DFT results

Crystal; Symmetry; Case; Theory; Remark; CBM effective mass [m_e]
C10H24Cu2N4O8; P-1; at 2 GPa; r²SCAN+D3(BJ); "not the ground state; doubtful: two programs disagree under rVV10"; 4.75
C3H9Br2ITe; #15; -; DFT-PBEsol; doubtful; 4.21
N (elemental nitrogen); #12; at 0.5 GPa; rev-vdW-DF2; -; 1.84
H16 Na2 O12 S1; #2; biaxial ε∥ = +1.5%, (001) plane; r²SCAN+D3(BJ); -; 0.52
ordered Mo0.75W0.25O3; #8; biaxial ε∥ = +2%, (001) plane; rev-vdW-DF2; doubtful; 1.10
Ga1 O2 S1 Sb1; #99; -; PBEsol+D3(BJ); -; 0.29
PbMgSeTe; Pmn21; -; DFT-r2SCAN; -; 0.27
rubidium lead fluoride (RbPb2F5); #139; -; r²SCAN+rVV10; -; 0.47
C10H6O6; #15; at 1.5 GPa; r²SCAN+D3(BJ); -; 2.63
Sr2NI (strontium nitride iodide); #166; -; DFT-PBEsol; -; 0.48
Ag2 Ge1 Mg1 S4; #121; -; PBEsol+D3; -; 0.18
sodium lithium tin fluoride (NaLiSnF6); #149; -; DFT (LDA); -; 0.74
C6 Cl4 O2; #14; -; r²SCAN+rVV10; doubtful; 3.53
C1 Se1; #62; -; DFT (LDA); -; 1.57
zinc indium tin nitride (ZnInSnN3); #9; -; DFT-HSE06; -; 0.10
Ca2 O10 Sb2 U1; #12; -; PBEsol+U; -; 0.76